Simulation summary

Q: What does PBEsol give for tetragonal InAl2P2N (space group I-4m2)?
A: The mean atomic volume is 18 Å3/atom.